Simulation summary

transition-state theory on ωB97M(2)//PBE0-D3(BJ) gives the gas-phase reaction PH2(NHtBu) → PH2(NH2) + Me2C=CH2 (remark: not checked against measurements) a log10 of the high-pressure-limit rate constant in s⁻¹ at 200 °C of -19.3, a log10 of the high-pressure-limit rate constant in s⁻¹ at 300 °C of -13.4 and a log10 of the high-pressure-limit rate constant in s⁻¹ at 400 °C of -9.3.